DFT results

## (110)-oriented GaZnMg surface [C2/m], 11.1 Å film
hybrid DFT (HSE06) results
remark: doubtful
density of states within about 0.2 eV of the Fermi level: 0.267 states/eV per atom